PBEsol on HSE06 geometries predicts that Tc on Si's site in β-Si3N4 (P63/m) (charge 0, spin 1/2, about Cs symmetry) has a net spin on all the N atoms of 0.29 electrons, a net spin on all the Si atoms of 0.05 electrons and a net spin on all the Tc atoms of 0.66 electrons.
HSE06 hybrid DFT gives the strontium–nitrogen complex (Sr_Zr–N_O) in m-zirconia (charge state +2, total spin 1/2, O site with CN = 3 (avg. O–Zr 2.09 Å), point group ≈ C1) a net spin on all the N atoms of 0.65 electrons, a net spin on all the O atoms of 0.34 electrons, a net spin on all the Sr atoms of 0.00 electrons and a net spin on all the Zr atoms of 0.01 electrons.
HSE06 hybrid DFT predicts that the selenium–nitrogen complex (Se_Si–N_Si) in diamond cubic silicon (defect charge 0, electron spin 1/2, point symmetry close to C_3v) (remark: the cell is far too small for this state; sensitive to the k-mesh) has a net spin on all the N atoms of 0.02 electrons, a net spin on all the Se atoms of 0.03 electrons and a net spin on all the Si atoms of 0.96 electrons.